DFT results

crystal; space group; system; method; remark; result
Ir3WO8; Immm; -; r²SCAN; -; "density of electronic states g(E) within roughly 0.4 eV on either side of the Fermi level 0.349 states/eV per atom; spin polarisation near the Fermi level 24.06 %; highest spin magnetic moment among all atomic sites 0.358 Bohr magnetons"
rhombohedral magnesium indium germanide Mg₃InGe₈; No. 166; -; HISS; -; density of electronic states g(E) within roughly 0.4 eV on either side of the Fermi level 0.200 states/eV per atom
hexagonal CoCu intermetallic; No. 194; -; HSE; -; "density of electronic states g(E) within roughly 0.4 eV on either side of the Fermi level 0.343 states/eV per atom; spin polarisation near the Fermi level -32.92 %; highest spin magnetic moment among all atomic sites 2.113 Bohr magnetons"
Ba2SrZn; Cmm2; -; GGA-PBEsol; doubtful: it relaxed to a cell whose proportions differ from the given one's by over 8%; density of electronic states g(E) within roughly 0.4 eV on either side of the Fermi level 1.177 states/eV per atom
monoclinic Pt₁₀InSn intermetallic; No. 12; -; optB88-vdW; -; density of electronic states g(E) within roughly 0.4 eV on either side of the Fermi level 0.851 states/eV per atom
VPt; P4/mmm; -; HSE; -; density of electronic states g(E) within roughly 0.4 eV on either side of the Fermi level 0.471 states/eV per atom
L10 IrMn; -; under +5.4% shear between [110] and [001]; GGA-PBEsol; -; "density of electronic states g(E) within roughly 0.4 eV on either side of the Fermi level 0.986 states/eV per atom; highest Gamma-point phonon wavenumber of the calculated cell 301.1 cm^-1; highest spin magnetic moment among all atomic sites 2.015 Bohr magnetons; energy relative to the unstrained structure 27.55 meV atom⁻¹; shear stress 12.86 GPa"
tetragonal titanium tantalum niobium germanide TiTaNb₂Ge₂; No. 99; -; r2SCAN-L; -; density of electronic states g(E) within roughly 0.4 eV on either side of the Fermi level 0.513 states/eV per atom
hexagonal Y₃CuPd₂In₃ intermetallic; No. 174; -; GGA-PBEsol; -; "density of electronic states g(E) within roughly 0.4 eV on either side of the Fermi level 0.613 states/eV per atom; highest Gamma-point phonon wavenumber of the calculated cell 176.1 cm^-1; ΔE_mix vs. P6̄2m YCuIn and P6̄2m YPdIn 6.607 meV atom⁻¹"
tetragonal MnFeAuAl₃ intermetallic; No. 139; -; HSE; doubtful: it relaxed to a cell whose proportions differ from the given one's by over 8%; "density of electronic states g(E) within roughly 0.4 eV on either side of the Fermi level 0.211 states/eV per atom; spin polarisation near the Fermi level -23.93 %; highest spin magnetic moment among all atomic sites 3.790 Bohr magnetons"
tetragonal CrNi₄ intermetallic; No. 87; -; LDA; -; density of electronic states g(E) within roughly 0.4 eV on either side of the Fermi level 1.362 states/eV per atom
orthorhombic tungsten bismuth oxide WBiO₄; No. 30; -; HSE; -; density of electronic states g(E) within roughly 0.4 eV on either side of the Fermi level 0.214 states/eV per atom
monoclinic PtTeSe; No. 10; -; r²SCAN; -; density of electronic states g(E) within roughly 0.4 eV on either side of the Fermi level 0.315 states/eV per atom
rhombohedral tin lead silicide SnPbSi₂; No. 160; -; HSE; -; density of electronic states g(E) within roughly 0.4 eV on either side of the Fermi level 0.145 states/eV per atom
orthorhombic ScPdAg intermetallic; No. 42; -; r²SCAN; -; "density of electronic states g(E) within roughly 0.4 eV on either side of the Fermi level 0.514 states/eV per atom; highest Gamma-point phonon wavenumber of the calculated cell 240.4 cm^-1"
trigonal Ta₂Sn₂S₇Se; No. 156; uniaxial strain ε = -0.75% along [112̄0]; MVS; -; density of electronic states g(E) within roughly 0.4 eV on either side of the Fermi level 0.281 states/eV per atom
orthorhombic gadolinium cobalt germanide GdCoGe₃; No. 42; -; HSE; -; "density of electronic states g(E) within roughly 0.4 eV on either side of the Fermi level 0.241 states/eV per atom; spin polarisation near the Fermi level -0.29 %; highest spin magnetic moment among all atomic sites 7.106 Bohr magnetons"
tetragonal Sc₈Zr₂ZnHg intermetallic; No. 139; +2% [110] uniaxial strain, lateral dimensions fixed; r²SCAN; -; "density of electronic states g(E) within roughly 0.4 eV on either side of the Fermi level 1.295 states/eV per atom; energy relative to the unstrained structure 3.081 meV atom⁻¹; axial stress under uniaxial loading (tensile positive) 2.130 GPa"
orthorhombic cobalt germanide CoGe; No. 62; in the unit cell of CoSi; MS1; -; "density of electronic states g(E) within roughly 0.4 eV on either side of the Fermi level 0.269 states/eV per atom; spin polarisation near the Fermi level 4.91 %; highest spin magnetic moment among all atomic sites 0.511 Bohr magnetons"
tetragonal CaLa₂CSn; No. 123; -; HISS; -; density of electronic states g(E) within roughly 0.4 eV on either side of the Fermi level 0.137 states/eV per atom
tetragonal W₂Mo₂Si₇Ge; No. 107; -; HSEsol; -; density of electronic states g(E) within roughly 0.4 eV on either side of the Fermi level 0.065 states/eV per atom
orthorhombic MgZr₃ intermetallic; No. 69; -; HSE12s; -; density of electronic states g(E) within roughly 0.4 eV on either side of the Fermi level 0.836 states/eV per atom
orthorhombic GdYMn₂Fe₂Si₄; No. 21; -; PBEsol+SOC; -; "density of electronic states g(E) within roughly 0.4 eV on either side of the Fermi level 0.680 states/eV per atom; highest spin magnetic moment among all atomic sites 6.749 Bohr magnetons; largest absolute orbital contribution to an atom's magnetic moment 0.037 Bohr magnetons; ΔE_mix vs. I4̄m2 YMnFeSi₂ and I4̄m2 GdMnFeSi₂ 0.081 meV atom⁻¹"
La4Ni3PtSi4; C2; -; r²SCAN; -; "density of electronic states g(E) within roughly 0.4 eV on either side of the Fermi level 0.695 states/eV per atom; highest Gamma-point phonon wavenumber of the calculated cell 311.6 cm^-1; ΔE_mix vs. I41md LaNiSi and I41md LaPtSi 0.776 meV atom⁻¹"